HSE run on triclinic NaAg3C4N4S4 in P1, triclinic (remark: doubtful: it includes the strain energy of another functional's geometry) finished: E_f = 0.1 eV atom⁻¹
HSE run on Sc3TiPd12 in P-3m1 finished: E_f = -1.0 eV atom⁻¹
rSCAN run on Co2NiAl3 in P4/mmm (remark: doubtful: it includes the strain energy of another functional's geometry) finished: E_f = -0.6 eV atom⁻¹
optB88-vdW run on tetradymite-type Sb2SeTe2 in R-3m (remark: doubtful: it includes the strain energy of another functional's geometry) finished: E_f = -0.2 eV atom⁻¹
AM05 run on orthorhombic Pt3Ni2CuAl6 in Cmmm, orthorhombic (remark: doubtful: it includes the strain energy of another functional's geometry) finished: E_f = -0.7 eV atom⁻¹
MACE-MPA-0 (machine-learned potential) run on monoclinic Ni7Zn3 in C2/m, monoclinic finished: E_f = -0.1 eV atom⁻¹
GGA-PBEsol run on SrCaBi6 in Cmmm, Cmmm order finished: E_f = -0.5 eV atom⁻¹
r2SCAN+SOC run on BaAg2TlSe4 in I-42m finished: E_f = -0.8 eV atom⁻¹